Simulation summary

Compound	Symmetry	Case	Functional	Remark	Result
amorphous SiO2 with 4.1 OH per nm²	-	band of the Si-O stretch of O bonded to Hf and Si (mixed with the Hf-O stretch of O bonded to Hf and Si; one mode per cell) at the reacting site before the step O-H* + O-HfI3* → (O)2HfI2* + HI (earlier: HfI4 binds at O-H and loses I as HI), 1.5 nm² cell	r2SCAN+rVV10	such values missed their lab check in r2SCAN+rVV10; one small patch, and a learned potential made the glass	harmonic wavenumber 1067 cm-1; harmonic wavenumber with D in place of H 1067 cm-1
bare Ru(0001)	-	band of the symmetric Ru-O stretch of O bonded to C and two Ru (mixed with the skeletal bend at Ru bonded to O and 9 Ru; one mode per cell) at the reacting site after the step OMe* → H2C=O* + H* (earlier: OMe is adsorbed alone), 1.0 nm² cell	rev-vdW-DF2	such values missed their lab check in r2SCAN+rVV10; the product may have lower forms	harmonic wavenumber 416 cm-1
hydroxylated monoclinic HfO2(-111), with 2.3 terminal OH and 2.3 bridging OH per nm²	-	band of the torsion of OH bonded to Hf (mixed with the Hf-O stretch of OH bonded to Hf; one mode per cell) at the reacting site before the step O-H* + AlMe3 → O-AlMe2* + CH4, 1.3 nm² cell	GGA-PBEsol	such values missed their lab check in r2SCAN+rVV10	harmonic wavenumber 537 cm-1
(0001) surface of β-Si$_{3}$N$_{4}$ bearing 6.0 NH$_{2}$ and 6.0 NH per square nanometer	-	band of the C-C stretch of CH bonded to two C and Ru (mixed with the bend of CH bonded to two C and Ru; the higher in wavenumber of 2 such; 2 modes per cell) at the reacting site after the step N-H* + RuCp2 → N-Ru(C5H5)* + CpH, cell area 1.5 nm²	GGA-PBEsol	such values missed their lab check in r2SCAN+rVV10; the product may have lower forms	harmonic wavenumber (intensity-weighted mean) 1351 cm-1
adsorbate-free Mo(110)	-	band of the Mo-O stretch of O bonded to C and three Mo (mixed with the skeletal bend at Mo bonded to 10 Mo and O; the lower in wavenumber of 2 such; one mode per cell) at the reacting site before the step OMe* + H* → MeOH (earlier: MeOH dissociates at a bond to H), cell area 1.1 nm²	rev-vdW-DF2	such values missed their lab check in r2SCAN+rVV10	harmonic wavenumber 318 cm-1
amorphous InGaZnO$_{4}$ with a surface OH density of 6.9 nm⁻²	-	band of the symmetric Si-Cl stretch of Cl bonded to Si (mixed with the skeletal bend at Si bonded to two Cl, O and Si; the 3rd highest in wavenumber of 3 such; one mode per cell) at the reacting site before the step O-Si(SiCl3)Cl2* + H2O → O-Si(SiCl3)Cl(OH)* + HCl (earlier: Si2Cl6 binds at O-H and loses Cl as HCl; SiCl3 = trichlorosilyl), cell area 1.2 nm²	r2SCAN+rVV10	such values missed their lab check in r2SCAN+rVV10; one small patch, and a learned potential made the glass	harmonic wavenumber 368 cm-1; harmonic wavenumber with D in place of H 366 cm-1
hydroxylated α-Al$_{2}$O$_{3}$(0001) slab bearing 15.3 bridging OH per square nanometer of surface	-	band of the Al-O stretch of OH bonded to two Al (mixed with the bend of OH bonded to two Al; 2 modes per cell) at the reacting site before the step O-H* + O-Hf(OH)3* → (O)2Hf(OH)2* + H2O (earlier: HfCl4 binds at O-H and loses Cl as HCl, then H2O replaces the grafted group's Cl with OH, releasing HCl (three times)), cell area 1.4 nm²	GGA-PBEsol	such values missed their lab check in r2SCAN+rVV10; less sure, as it couples to atoms that were held	harmonic wavenumber (intensity-weighted mean) 703 cm-1
H-terminated Si(100)-(2×1) (one H per dimer atom)	-	band of the Mo-Si stretch of Si bonded to Mo and three Si (mixed with the motion of the slab's own bonds; one mode per cell) at the reacting site after the step Si-H* + Mo(NtBu)2(NMe2)2 → Si-Mo(NtBu)2(NMe2)* + HNMe2, cell area 1.2 nm²	rev-vdW-DF2	the product may have lower forms	harmonic wavenumber 376 cm-1
zinc-blende cadmium(II) telluride	-	phosphorus–indium complex (P$_{\mathrm{Te}}$–In$_{\mathrm{Cd}}$), charge 0, C3v symmetry, local vibrational mode: the highest of 2, mainly a stretch of In-P	PBEsol at r2SCAN's lattice	-	harmonic wavenumber (64-site cell, one k-point) 298 cm-1
2H-MoS2	P63/mmc	N on S's site next to Ta on Mo's site, 2H polytype, at the measured lattice, charge -1, Cs symmetry, local vibrational mode: the 2nd highest of 3	GGA-PBEsol	-	harmonic wavenumber 583 cm-1
(10$\bar{1}$0) face of GaN whose topmost Ga atoms each carry one NH$_{2}$ and whose topmost N atoms each carry one H	-	band of the bend of NH bonded to three Ga (2 modes per cell) at the reacting site after the step N-H* + HfCl4 → N-HfCl3* + HCl, cell area 1.0 nm²	rev-vdW-DF2	the product may have lower forms	harmonic wavenumber (intensity-weighted mean) 964 cm-1
diamond-cubic germanium	-	oxygen–gallium complex (O$_{\mathrm{i}}$–Ga$_{\mathrm{Ge}}$), at the measured lattice, charge -1, C1 but nearly Cs symmetry, local vibrational mode: the highest of 2, an asymmetric Ge-O-Ge stretch	r²SCAN	-	harmonic wavenumber 827 cm-1; harmonic wavenumber (64-site cell, one k-point) 822 cm-1; harmonic wavenumber (¹⁸O in place of ¹⁶O at the defect's O) 784 cm-1
4H-SiC(0001) slab with one OH adsorbed on every first-layer Si atom	-	band of the torsion of OH bonded to Si (mixed with the motion of the slab's own bonds; 2 modes per cell) at the reacting site before the step O-H* + MoO2Cl2 → O-MoO2Cl* + HCl, cell area 1.0 nm²	rev-vdW-DF2	an idealized termination; less sure, as it couples to atoms that were held	harmonic wavenumber (intensity-weighted mean) 611 cm-1